First-principles data

compound	case	method	remark	result
the aqueous cleavage of the Si-Sn bond of Si(OH)3-SnH3 (a cluster model of SiGeSn) by HF2⁻	3 further explicit waters, etchant at 1 mol/L, associative path	ωB97M-V/C-PCM//B3LYP-D4	this method missed its lab check; the change with temperature is unreliable	log10 of the pseudo-first-order Eyring rate constant per bond in s⁻¹ at 80 °C and 1 mol/L etchant 4.8
Si-N bond scission by aqueous HF in Si(NH$_2$)$_2$F-NHSiH$_3$ (a model cluster for Si3N4)	1 M etchant, 6 more waters treated explicitly, associative channel	LC-ωPBE-D3(BJ)/SMD//B3LYP-D4	this method missed its lab check; the change with temperature is unreliable; probably overstates the barrier, as another protonated group would leave first; ωB97M-V's Si-N barriers are far below those from measured etch rates	log10 of the pseudo-first-order Eyring rate constant per bond in s⁻¹ at 80 °C and 1 mol/L etchant 4.0
the aqueous cleavage of the Ga-As bond of Ga(OH)2(H2O)-AsH2 (a cluster model of GaAs) by HF2⁻	3 further explicit waters, etchant at 1 mol/L, a path on which the metal first binds the new group	ωB97M-V/C-PCM//B3LYP-D4	this method missed its lab check; the change with temperature is unreliable; the metal has fewer neighbors than in many solids, so may react far more easily than its film; the metal may hold too few waters; ωB97M-V's barriers on metals are below measured ones	log10 of the pseudo-first-order Eyring rate constant per bond in s⁻¹ at 80 °C and 1 mol/L etchant -3.0
aqueous Al(OH)$_2$(H$_2$O)-OAl(OH)$_2$(H$_2$O) + H$_2$SO$_4$ reaction (Al–O cleavage, Al$_2$O$_3$ cluster model)	explicit solvation by 3 extra waters, 1 molar etchant in preassociated form, bond from metal to entering group formed first	r2SCAN-D4/SMD//B3LYP-D4	this method missed its lab check; the change with temperature is unreliable; the metal has fewer neighbors than in many solids, so may react far more easily than its film; the metal may hold too few waters; ωB97M-V's barriers on metals are below measured ones; forms with a further bridge, which can be much lower, were left out	log₁₀(k$_{TST}$/s⁻¹) per bond (80 °C, [preassociated etchant] = 1 M) 3.9; log₁₀(k$_{TST}$/s⁻¹) per bond (160 °C, [preassociated etchant] = 1 M) 5.2
Si–F bond scission by OH⁻(aq) in the Si(SiH$_3$)$_3$–F cluster representing a halogen-etched Si surface	1 M etchant, 6 more waters treated explicitly, associative channel	ωB97M-V/C-PCM//B3LYP-D4	this method missed its lab check; the change with temperature is unreliable; rough, as its top isn't a saddle	log10 of the pseudo-first-order Eyring rate constant per bond in s⁻¹ at 80 °C and 1 mol/L etchant 8.3
the aqueous cleavage of the In-O bond of In(OH)2(H2O)-OGa(OH)2(H2O) (a cluster model of an oxide of In, Ga, Zn or Sn, such as IGZO or ITO) by HF	3 further explicit waters, etchant at 1 mol/L, a path on which the metal first binds the new group	ωB97M-V/C-PCM//B3LYP-D4	this method missed its lab check; the change with temperature is unreliable; the metal has fewer neighbors than in many solids, so may react far more easily than its film; the metal may hold too few waters; ωB97M-V's barriers on metals are below measured ones; forms with a further bridge, which can be much lower, were left out	log10 of the pseudo-first-order Eyring rate constant per bond in s⁻¹ at 80 °C and 1 mol/L etchant 4.9
the aqueous cleavage of the B-O bond of B(OH)2-OPO(OH)2 (a cluster model of borophosphosilicate glass) by HF with H3O⁺	3 further explicit waters, etchant at 1 mol/L, its parts already together, associative path	r2SCAN-D4/SMD//B3LYP-D4	this method missed its lab check; the change with temperature is unreliable	log₁₀(k$_{TST}$/s⁻¹) per bond (80 °C, [preassociated etchant] = 1 M) 7.0
the aqueous cleavage of the Si-O bond of Si(OH)3-OSiH3 (a cluster model of SiO2) by HF	4 further explicit waters, etchant at 1 mol/L, associative path	PBE0-D3(BJ)/SMD//B3LYP-D4	this method missed its lab check; the change with temperature is unreliable	log10 of the pseudo-first-order Eyring rate constant per bond in s⁻¹ at 80 °C and 1 mol/L etchant 2.6
Ge–O bond cleavage in GeH$_3$-OH by HF with H$_3$O⁺ in aqueous solution	microsolvated by 3 additional H2O, c(preassociated etchant) = 1 mol/L, associative path	r2SCAN-D4/SMD//B3LYP-D4	this method missed its lab check; the change with temperature is unreliable; rough, as its top isn't a saddle	log₁₀(k$_{TST}$/s⁻¹) per bond (80 °C, [preassociated etchant] = 1 M) 9.4
aqueous oxidation of the Si-Si bond of SiF-Si at a corner of a ten-atom cage cut from silicon and capped with H, as on a (111) face (a cluster model of silicon) by H2O2	with 3 extra water molecules treated explicitly, 1 mol L⁻¹ etchant, oxidation via a multistep mechanism	ωB97M-V/C-PCM//B3LYP-D4	this method missed its lab check; the change with temperature is unreliable	log10 of the pseudo-first-order Eyring rate constant per bond in s⁻¹ at 80 °C and 1 mol/L etchant -3.1
aqueous cleavage of the B-O bond of B(OH)2-OSi(OH)3 (a cluster model of borosilicate glass) by water (helped by F⁻)	1 M etchant, 3 more waters treated explicitly, associative channel	r2SCAN-D4/SMD//B3LYP-D4	this method missed its lab check; the change with temperature is unreliable	log10 of the pseudo-first-order Eyring rate constant per bond in s⁻¹ at 80 °C and 1 mol/L etchant 6.4
Si–C acid hydrolysis by H$_3$O⁺(aq) in SiC or SiCO modeled as a Si(OH)$_3$-CH(SiH$_3$)$_2$ cluster	reactants plus 3 explicit H2O, etchant conc. 1 M, dissociative mechanism	ωB97M-V/C-PCM//B3LYP-D4	this method missed its lab check; the change with temperature is unreliable; probably too high, as the hydronium must stay beside the bond	log10 of the pseudo-first-order Eyring rate constant per bond in s⁻¹ at 80 °C and 1 mol/L etchant -14.6; log10 of the pseudo-first-order Eyring rate constant per bond in s⁻¹ at 160 °C and 1 mol/L etchant -11.5
reaction in water of the OH⁻ anion with the silicon nitride model compound Si(NH$_2$)(OH)$_2$-N(SiH$_3$)$_2$ to break the Si–N bond	1 M etchant, 3 more waters treated explicitly, associative channel	PBE0-D3(BJ)/SMD//B3LYP-D4	this method missed its lab check; the change with temperature is unreliable; ωB97M-V's Si-N barriers are far below those from measured etch rates	log10 of the pseudo-first-order Eyring rate constant per bond in s⁻¹ at 80 °C and 1 mol/L etchant 4.4
the aqueous cleavage of the Si-O bond of Si(CH3)(OH)2-OSiH3 (a cluster model of a low-k organosilicate) by acid hydrolysis with H3O⁺	3 further explicit waters, etchant at 1 mol/L, associative path	PBE0-D3(BJ)/SMD//B3LYP-D4	this method missed its lab check; the change with temperature is unreliable; probably too high, as the hydronium must stay beside the bond	log10 of the pseudo-first-order Eyring rate constant per bond in s⁻¹ at 80 °C and 1 mol/L etchant -1.7; log10 of the pseudo-first-order Eyring rate constant per bond in s⁻¹ at 160 °C and 1 mol/L etchant -0.8
aqueous GeCl(OH)$_2$-OGeH$_3$ + HF reaction (Ge–O cleavage, GeO$_2$ cluster model)	1 M etchant, 3 more waters treated explicitly, associative channel	LC-ωPBE-D3(BJ)/SMD//B3LYP-D4	this method missed its lab check; the change with temperature is unreliable	log10 of the pseudo-first-order Eyring rate constant per bond in s⁻¹ at 80 °C and 1 mol/L etchant 5.5
HF/H$_3$O⁺-mediated cleavage of the Hf–N bond in aqueous solution (oxidised hafnium nitride surface modelled as a Hf(OH)$_3$-NH$_2$ cluster)	explicit solvation by 3 extra waters, 1 molar etchant in preassociated form, bond from metal to entering group formed first	ωB97M-V/C-PCM//B3LYP-D4	this method missed its lab check; the change with temperature is unreliable; the metal has fewer neighbors than in many solids, so may react far more easily than its film; the metal may hold too few waters; ωB97M-V's barriers on metals are below measured ones	log₁₀(k$_{TST}$/s⁻¹) per bond (80 °C, [preassociated etchant] = 1 M) 1.4
the aqueous cleavage of the Si-H bond of Si(SiH3)3-H (a cluster model of silicon) by HO2⁻ (keeping its O-O bond)	3 further explicit waters, etchant at 1 mol/L, associative path	ωB97M-V/C-PCM//B3LYP-D4	this method missed its lab check; the change with temperature is unreliable	log10 of the pseudo-first-order Eyring rate constant per bond in s⁻¹ at 80 °C and 1 mol/L etchant 0.1
aqueous cleavage of the Hf-O bond of Hf(OH)3-OZr(OH)3 (a cluster model of doped or mixed HfO2) by acid hydrolysis with H3O⁺	hydrolysis reaction, 3 additional explicit waters, etchant concentration 1 mol/L	r2SCAN-D4/SMD//B3LYP-D4	this method missed its lab check; the change with temperature is unreliable; the metal has fewer neighbors than in many solids, so may react far more easily than its film; the metal may hold too few waters; ωB97M-V's barriers on metals are below measured ones; forms with a further bridge, which can be much lower, were left out	log10 of the pseudo-first-order Eyring rate constant per bond in s⁻¹ at 80 °C and 1 mol/L etchant 4.9; log10 of the pseudo-first-order Eyring rate constant per bond in s⁻¹ at 160 °C and 1 mol/L etchant 6.3
silicon–hydrogen bond scission in Si(OH)$_2$F-H on reaction with OH⁻ under aqueous conditions	1 M etchant, 3 more waters treated explicitly, associative channel	LC-ωPBE-D3(BJ)/SMD//B3LYP-D4	this method missed its lab check; the change with temperature is unreliable	log10 of the pseudo-first-order Eyring rate constant per bond in s⁻¹ at 80 °C and 1 mol/L etchant 5.9
the aqueous oxidation of the Si-Si bond of Si(OH)-Si across the dimer of a nine-atom cage cut from Si(100) and capped with H (a cluster model of silicon) by HO2⁻	3 further explicit waters, etchant at 1 mol/L, multistep oxidation	LC-ωPBE-D3(BJ)/SMD//B3LYP-D4	this method missed its lab check; the change with temperature is unreliable	log10 of the pseudo-first-order Eyring rate constant per bond in s⁻¹ at 80 °C and 1 mol/L etchant 4.5
NH$_3$-induced Si–F bond rupture in SiF$_3$-F in aqueous media	1 M etchant, 3 more waters treated explicitly, associative channel	ωB97M-V/C-PCM//B3LYP-D4	this method missed its lab check; the change with temperature is unreliable	log10 of the pseudo-first-order Eyring rate constant per bond in s⁻¹ at 80 °C and 1 mol/L etchant 0.7
the aqueous cleavage of the Si-H bond of SiH3-H by HF	3 further explicit waters, etchant at 1 mol/L, associative path	r2SCAN-D4/SMD//B3LYP-D4	this method missed its lab check; the change with temperature is unreliable	log10 of the pseudo-first-order Eyring rate constant per bond in s⁻¹ at 80 °C and 1 mol/L etchant 0.4
aqueous etch step in which water, assisted by NH$_3$, cleaves the Si-Si bond of the Si cluster model Si(SiH$_3$)(OH)$_2$-SiH$_3$	1 M etchant, 3 more waters treated explicitly, associative channel	r2SCAN-D4/SMD//B3LYP-D4	this method missed its lab check; the change with temperature is unreliable	log10 of the pseudo-first-order Eyring rate constant per bond in s⁻¹ at 80 °C and 1 mol/L etchant 4.7
hydrolysis of the Si–N bond in the silicon nitride cluster model SiH(OH)$_2$-NHSiH$_3$ by water in aqueous solution	in neat water with 3 additional explicit waters, direct route without adduct formation	ωB97M-V/C-PCM//B3LYP-D4	this method missed its lab check; the change with temperature is unreliable; ωB97M-V's Si-N barriers are far below those from measured etch rates	log10 of the pseudo-first-order Eyring rate constant per bond in s⁻¹ at 80 °C in pure water -1.6; log10 of the pseudo-first-order Eyring rate constant per bond in s⁻¹ at 160 °C in pure water -0.3
the aqueous cleavage of the Al-O bond of Al(OH)2(H2O)-OAl(OH)2(H2O) (a cluster model of Al2O3) by H2PO4⁻	3 further explicit waters, etchant at 1 mol/L, a path on which the metal first binds the new group	PBE0-D3(BJ)/SMD//B3LYP-D4	this method missed its lab check; the change with temperature is unreliable; the metal has fewer neighbors than in many solids, so may react far more easily than its film; the metal may hold too few waters; ωB97M-V's barriers on metals are below measured ones; forms with a further bridge, which can be much lower, were left out	log10 of the pseudo-first-order Eyring rate constant per bond in s⁻¹ at 80 °C and 1 mol/L etchant 6.6; log10 of the pseudo-first-order Eyring rate constant per bond in s⁻¹ at 160 °C and 1 mol/L etchant 7.7
reaction in water of the OH⁻ anion with the silicon nitride model compound Si(NH$_2$)$_2$F-NH$_2$ to break the Si–N bond	1 M etchant, 3 more waters treated explicitly, associative channel	ωB97M-V/C-PCM//B3LYP-D4	this method missed its lab check; the change with temperature is unreliable; ωB97M-V's Si-N barriers are far below those from measured etch rates	log10 of the pseudo-first-order Eyring rate constant per bond in s⁻¹ at 80 °C and 1 mol/L etchant 0.8
Si-N bond scission by aqueous HF in Si(NH$_2$)F$_2$-NH$_2$ (a model cluster for Si3N4)	1 M etchant, 3 more waters treated explicitly, associative channel	DLPNO-CCSD(T)/CBS//B3LYP-D4 plus ωB97M-V/SMD solvation	this method missed its lab check; the change with temperature is unreliable; ωB97M-V's Si-N barriers are far below those from measured etch rates	log10 of the pseudo-first-order Eyring rate constant per bond in s⁻¹ at 80 °C and 1 mol/L etchant 5.2
breaking of the silicon-silicon bond in SiH(SiH$_3$)$_2$-SiH$_3$ (a molecular model of silicon) by HF under aqueous conditions	1 M etchant, +3 explicit H2O, direct reaction, no adduct formed	r2SCAN-D4/SMD//B3LYP-D4	this method missed its lab check; the change with temperature is unreliable	log10 of the pseudo-first-order Eyring rate constant per bond in s⁻¹ at 80 °C and 1 mol/L etchant -6.3
the aqueous oxidation of the Si-H bond of Si(SiH3)(SnH3)(OH)-H (a cluster model of SiGeSn) by HO2⁻	3 further explicit waters, etchant at 1 mol/L, multistep oxidation	ωB97M-V/C-PCM//B3LYP-D4	this method missed its lab check; the change with temperature is unreliable; probably too high, as this functional overestimates saddles with a long O-O bond	log10 of the pseudo-first-order Eyring rate constant per bond in s⁻¹ at 80 °C and 1 mol/L etchant 1.4
Ge–Si bond cleavage in Ge(SiH$_3$)(OH)$_2$-SiH$_3$ (a cluster model of SiGe) by F⁻ in aqueous solution	no further explicit waters, etchant at 1 mol/L, associative path	PBE0-D3(BJ)/SMD//B3LYP-D4	this method missed its lab check; the change with temperature is unreliable; with so few waters the separated reactants lie too high, so the etchant seems too reactive; ωB97M-V's barriers for Ge and SiGe are far above those from measured etch rates	log10 of the pseudo-first-order Eyring rate constant per bond in s⁻¹ at 80 °C and 1 mol/L etchant 1.9
the aqueous cleavage of the Si-N bond of Si(NH2)3-N(SiH3)2 (a cluster model of silicon nitride) by water (helped by NH4⁺)	3 further explicit waters, etchant at 1 mol/L, associative path	LC-ωPBE-D3(BJ)/SMD//B3LYP-D4	this method missed its lab check; the change with temperature is unreliable; probably overstates the barrier, as another protonated group would leave first; another path, with a much lower barrier, may be taken instead; ωB97M-V's Si-N barriers are far below those from measured etch rates	log10 of the pseudo-first-order Eyring rate constant per bond in s⁻¹ at 80 °C and 1 mol/L etchant 1.3
aqueous Si–Ge scission in a SiH$_2$(GeH$_3$)-GeH$_3$ cluster used to model SiGe (H2O as the attacking species, ethylenediamine as the promoter)	1 M etchant, 3 more waters treated explicitly, associative channel	ωB97M-V/C-PCM//B3LYP-D4	this method missed its lab check; the change with temperature is unreliable; ωB97M-V's barriers for Ge and SiGe are far above those from measured etch rates	log10 of the pseudo-first-order Eyring rate constant per bond in s⁻¹ at 80 °C and 1 mol/L etchant 1.2